Computed values

We ran r2SCAN+rVV10 on the reaction Co(CO)3(NO) → Co(CO)2(NO)* + CO* at a full inhibitor layer of butanethiol (bound by BuSH → C4H9S* + ½ H2; 6.1 per nm²), less one molecule per cell, on clean copper (111) surface (1.48 nm² supercell) (remark: the inhibitors move aside, over an unknown barrier) and found that its qB(reacting Cu, TS) from Bader charge analysis is 0.12 e, its qB(reacting Co, TS) from Bader charge analysis is 0.65 e and its qB(reacting C, TS) from Bader charge analysis is 0.76 e.